Within DD-RSH-CAM, interstitial Na in HfZrO4 (P-1) (an ordered alloy) is found to have a nearest-neighbour Na–O distance, charge state +1 of 2.03 Å and a nearest-neighbour Na–O distance, charge state 0 of 2.04 Å.
Within DFT-HSE06, Na on Al's site in MgAl2O4 spinel (Fd-3m) (remark: this charge state isn't settled) is found to have a nearest-neighbour Na–O distance, charge state +2 of 2.14 Å, a displacement of Na from the lattice site in charge state +2 of 0.00 Å, a nearest-neighbour Na–O distance, charge state -1 of 2.15 Å, a displacement of Na from the lattice site in charge state -1 of 0.04 Å, a nearest-neighbour Na–O distance, charge state -2 of 2.18 Å and a displacement of Na from the lattice site in charge state -2 of 0.00 Å.
Sodium substituting for lanthanum (Na_La) in hexagonal La2O3 was studied in DFT-HSE06 (remark: this charge state isn't settled), where its nearest-neighbour Na–O distance, charge state +1 equals 2.21 Å, its displacement of Na from the lattice site in charge state +1 equals 0.53 Å, its nearest-neighbour Na–O distance, charge state 0 equals 2.25 Å, its displacement of Na from the lattice site in charge state 0 equals 0.36 Å, its nearest-neighbour Na–O distance, charge state -2 equals 2.33 Å and its displacement of Na from the lattice site in charge state -2 equals 0.16 Å.
Interstitial Na in beta-Ga2O3 (C2/m) was studied in DD-RSH-CAM, where its nearest-neighbour Na–O distance, charge state +1 equals 1.95 Å.
Within DFT-HSE06, sodium substituting for titanium (Na_Ti) in cubic SrTiO3 is found to have a nearest-neighbour Na–O distance, charge state 0 of 2.01 Å, a displacement of Na from the lattice site in charge state 0 of 0.22 Å, a nearest-neighbour Na–O distance, charge state -3 of 2.13 Å and a displacement of Na from the lattice site in charge state -3 of 0.00 Å.